First-principles data

According to PBEsol, Mo_5 cluster on the clean RuO2(110) surface (remark: the slab's magnetism may be an artefact; the same calculation in r2SCAN+rVV10 missed its lab check; reactions weren't searched for, so a lower one may exist) has an energy of a surface-bond-breaking form relative to the ground-state intact form of -4.72 eV. According to r2SCAN-D4//ωB97X-D3(BJ), the gas-phase ion-pair formation e⁻ + GeMe3(NEt2) → GeMe2(NEt2)⁺ + CH3⁻ + e⁻ (remark: not checked against measurements) has an E_th (thermochemical, 0 K) of 8.74 eV. According to harmonic transition-state theory on r2SCAN+rVV10//rev-vdW-DF2, CH3OH(a) → CH2OH(a) + H(a) on the Ir(211) facet (remark: the same calculation in rev-vdW-DF2 missed its lab check on barriers) has a base-10 logarithm of the forward reaction rate constant in s⁻¹ at 200 °C of 9.4, a base-10 logarithm of the forward reaction rate constant in s⁻¹ at 300 °C of 9.9, a base-10 logarithm of the forward reaction rate constant in s⁻¹ at 400 °C of 10.3, a log10 of the reverse reaction rate per site in s⁻¹ at unit coverages and 300 °C of 1.8 and a reactive sticking coefficient at 300 °C (log10) of 0.0. According to LAK on r2SCAN geometries, an O atom (neighbours Ga at 1.86 Å (which has 4 O), Ga at 1.89 Å (4 O), Ga at 2.20 Å (4 O); 1.62 Å from the defect) at an O vacancy (charge +1; the missing O was bonded to 3 Ga; nearest metals Ga at 1.6 Å, Ga at 1.9 Å, Ga at 2.1 Å, Zn at 3.2 Å and Ga at 3.2 Å) in amorphous Ga-Zn mixed oxide with a molar Ga-to-Zn ratio of 2:1 (remark: not checked against measurements; a learned potential made the glass; this form is never the stable one in HSE06) has an oxygen-17 isotropic hyperfine coupling (HFC) of -117 MHz, a principal value of A(¹⁷O) with the smallest magnitude of -102 MHz, an intermediate-magnitude principal component of the oxygen-17 hyperfine interaction of -102 MHz and a principal value of A(¹⁷O) with the largest magnitude of -146 MHz. At the ωB97M-V without VV10//ωB97X-D3(BJ) level, gaseous TaF4(NHMe) (name: tetrafluoro(methylamido)tantalum) (remark: not checked against measurements) shows a mean electronic polarisability at zero frequency of 9.21 Å3. At the optB88-vdW//r2SCAN+rVV10 level, tricarbonyl(trimethylenemethane)ruthenium adsorbed on a full inhibitor layer of trimethoxy(phenyl)silane (bound by SiPh(OMe)3 + H* → SiC8H11O2* + CH4O; 2.1 per nm²) on amorphous SiO2 with 4.1 OH per nm² (1.45 nm² cell) (remark: not checked against measurements; one patch of a glass that a learned potential made; the slab has a lower form) shows a molecular ΔE_ads (negative for binding) of -0.84 eV. According to LAK on r2SCAN geometries, an H atom (of a hydroxyl; nearest O at 0.981 and 2.00 Å; its O has Zn at 2.05 Å (which has 5 O), In at 2.21 Å (5 O), In at 2.37 Å (6 O)) at interstitial H (charge +1; as a hydroxyl; nearest metals In at 2.6 Å, In at 2.6 Å, Zn at 2.8 Å, In at 2.8 Å and Zn at 3.0 Å) in a-InGaZnO4 (low density, 4.75 g/cc) (remark: such values missed their lab check, which had only other elements; a learned potential made the glass) has a C_Q(²H) of 0.248 MHz and a quadrupolar asymmetry parameter η_Q of 0.07. At the r2SCAN+rVV10 level, antipolar orthorhombic (Pbca) Hf0.5Zr0.5O2 with Ga on 6.25% of the cation sites and compensating vacancies on 1.56% of the O sites (clamped to the polar phase's (111) plane at -1% biaxial strain, in its own lowest orientation, one quasi-random Hf15Zr15Ga2O63 cell) shows an average Bader charge of Ga of 2.01 e, an average Bader charge of Hf of 2.73 e, an average Bader charge of Zr of 2.68 e and an average Bader charge of O of -1.35 e. At the DD-r2SCAN level, La-site Zr (ZrLa) in hexagonal lanthanum oxide in P-3m1, trigonal (in its lowest form at each charge) (remark: not checked against measurements) shows a defect relaxation volume in charge state -1 at E_F = E_VBM of -2.3 Å3, a relaxation volume at charge -1, Fermi level at the bottom of the conduction band of -2.8 Å3, a dE_f/dε_∥ ((001) biaxial strain, tension positive, charge state -1, E_F = E_VBM) of -10 meV/%, a strain sensitivity of the defect formation energy under [100] uniaxial tensile stress, signed minimum over orientations (q = -1, Fermi level at VBM) of -61 meV/% and an upper limit over orientations of the formation energy vs. tensile strain slope, uniaxial stress along [100], charge -1, Fermi energy at the valence band edge of 28 meV/%. At the r2SCAN level, F on C's site in 4H-SiC in P63mc (4H polytype, charge -1, Cs symmetry, atom: the defect's F, with 1 Si as neighbours) shows a largest principal self-force constant with all other atoms frozen of 25.0 eV/Å², an intermediate principal value of the onsite force-constant tensor Φ_ii (all other atoms clamped) of 6.83 eV/Å² and an on-site IFC (softest axis, other atoms fixed) of 2.25 eV/Å². According to PBE0-D3(BJ)/SMD//B3LYP-D4, Si–N bond cleavage in the silicon nitride cluster model SiF3-NHSiH3 by HF with HCl in aqueous solution (3 further explicit waters, etchant at 1 mol/L, its parts already together, associative path) (remark: this method missed its lab check) has a Gibbs energy ΔG of the fourth TS (silicon–nitrogen bond cleavage and hydrogen transfer) relative to the separate reactants at 25 °C of 22.9 kJ/mol and a Gibbs free energy of the product complex relative to the separated reactants at 25 °C of -54.4 kJ/mol. According to ωB97M-V/SMD//B3LYP-D4 with no outer waters, the substitution equilibrium [Ga(H2O)6]³⁺ + I⁻ ⇄ [GaI(H2O)5]²⁺ + H2O in aqueous medium (remark: this method missed its lab check; the method's mean absolute error on like measurements is 8.1 log units) has a log10 of the stability constant at 25 °C of 4.6 and a standard Gibbs free energy of reaction at 25 °C of -26.3 kJ/mol. According to rev-vdW-DF2, Mo((CH3)3CN)2(N(CH3)2)2 adsorbed on Mo(321) precovered with 5.4 Al per nm² (1.67 nm² cell) has a net adsorbate charge (Bader partitioning of the electron density) of -2.00 e, a change in surface work function after adsorption of -1.04 eV and a top harmonic vibrational frequency of the adsorbed species of 3115 1/cm. At the r2SCAN+rVV10 level, the etch step *HfCl3 + *O + HF(g) + HF(g) → *HfCl3-F + *O-H + HF(g) (HF splitting its H-F bond over HfCl3 and O, with a second HF as the proton's relay) on chlorinated (-111) surface of monoclinic HfO2, with 2.3 terminal and 6.9 bridging Cl per nm² (1.31 nm² cell) (remark: includes the strain of a crowded layer) shows a Hf-F separation at the saddle point (bond formed in the reaction) of 2.20 Å, a F-H separation at the saddle point (bond formed in the reaction) of 1.14 Å, an O-H separation at the saddle point (bond formed in the reaction) of 1.22 Å, a F-H distance at the transition state, a bond that the reaction breaks, shorter of two of 1.14 Å, a F-H distance at the transition state, a bond that the reaction breaks, longer of two of 1.17 Å and a lower-bound estimate of the imaginary harmonic frequency at the transition state of 854 1/cm. According to HSE06, C on N's site next to a vacancy of O in Si2N2O in Cmc21 (charge 0, spin 1/2, about C1 symmetry, nucleus: N with 3 Si at 1.72 to 1.73 Å, 2.8 Å from the atom with the most spin) has an a_iso(¹⁴N) of 7.84 MHz, an axial part b of the ¹⁴N hyperfine interaction (A∥ = a_iso + 2b) of 1.88 MHz, a ¹⁴N NQCC of -2.12 MHz, an electric field gradient asymmetry parameter of 0.08, a Voronoi atomic spin population ρ of 0.034 electrons and an integrated s spin density inside the atomic PAW sphere of 0.003 electrons. According to harmonic transition-state theory on r2SCAN+rVV10//rev-vdW-DF2, CH3CH2O(a) → CH3CHO(a) + H(a) on the Cu(111) facet (remark: the same calculation in rev-vdW-DF2 missed its lab check on barriers) has a base-10 logarithm of the forward reaction rate constant in s⁻¹ at 200 °C of 2.3, a base-10 logarithm of the forward reaction rate constant in s⁻¹ at 300 °C of 4.3, a base-10 logarithm of the forward reaction rate constant in s⁻¹ at 400 °C of 5.7 and a log10 of the reverse reaction rate per site in s⁻¹ at unit coverages and 300 °C of 8.4. According to HSE06 on r2SCAN geometries, an O atom (bonded to 1 In and 2 Ga; 3.39 Å from the defect) at interstitial H (charge +1; as a hydroxyl; nearest metals Ga at 2.4 Å, In at 2.7 Å, In at 2.8 Å, Ga at 3.1 Å and Ga at 3.3 Å) in amorphous In-Ga mixed oxide with a molar In-to-Ga ratio of 1:1 (remark: such values missed their lab check; a learned potential made the glass) has a ¹⁷O quadrupole coupling constant (C_Q) of 6.80 MHz. According to HSE06, the Ti adatom at the S surface of suspended single-layer Janus 2H-WSSe (remark: not checked against measurements) has a binding energy of the free neutral atom to the sheet (positive if bound) of 1.99 eV. According to r2SCAN+rVV10, the ligand transfer F* + HCl → Cl* + HF, which hands Cl to a top Zn atom (originally bonded to 5 F) on ZnF2(110) (1.65 nm² cell) has a length of the Cl–Zn bond formed in the reaction, in the product geometry of 2.60 Å. At the r2SCAN+rVV10 level, an O vacancy near an interface of the HfO2/SiO2/Si(110) stack (1.9 Å into the amorphous SiO2 from interface 1, the upper (110) face of Si against SiO2, total charge 0, reaction: Si-Si + H2 → Si-H + H-Si) (remark: one path at one site in one model; not checked against measurements) shows an energy change from the isolated neutral site and gaseous H2 to the initial state of 0.29 eV, a saddle-point energy relative to the neutral site and H2 at infinite separation of 2.01 eV and a final-state energy on the reaction path, measured from the unreacted neutral site and isolated H2 of -0.19 eV. According to PBE0-D3(BJ)/SMD//B3LYP-D4 with no outer waters, the change from octahedral [ZnF2(H2O)4] (S = 0) to trigonal bipyramidal [ZnF2(H2O)3] (S = 0) in aqueous medium (balanced by liquid water) (remark: not checked against measurements) has a standard-state Gibbs free energy change (25 °C) of -9.6 kJ/mol. According to transition-state theory on r2SCAN+rVV10, the reaction Hf(NMe2)4 → Hf(NMe2)3* + NMe2* (Hf(NMe2)4 = tetrakis(dimethylamido)hafnium) on TiN(100) (clean surface) (1.16 nm² cell, gas at 10 Pa) (remark: this method missed its lab check on sticking probabilities; crowded by its periodic images; the product can fall back, so it assumes a further step that takes 1 s; with estimated vibrations) has a lg(r_net / s⁻¹) per site, competing pathways excluded, T = 150 °C of -8.5, a lg(r_net / s⁻¹) per site, competing pathways excluded, T = 250 °C of -7.2, a lg(r_net / s⁻¹) per site, competing pathways excluded, T = 350 °C of -6.3 and a lg(r_net / s⁻¹) per site, competing pathways excluded, T = 450 °C of -5.7. According to HSE06 on r2SCAN geometries, an O atom (bonded to 4 In; 3.58 Å from the defect) at interstitial H (charge +1; as a hydroxyl; nearest metals In at 2.4 Å, In at 2.4 Å, In at 2.8 Å, In at 2.9 Å and In at 3.3 Å) in In2O3 (amorphous) (remark: such values missed their lab check; a learned potential made the glass) has a ¹⁷O quadrupole coupling constant (C_Q) of -1.10 MHz. According to HSE06 at r2SCAN's lattice, N-site O neighboring Si-site B (ON–BSi) in beta-silicon nitride (charge 0, Cs symmetry) has a mean separation of the defect's boron atom from 3 neighbouring nitrogen atoms of 1.493 Å and a mean separation of the defect's oxygen atom from 2 neighbouring silicon atoms of 1.646 Å.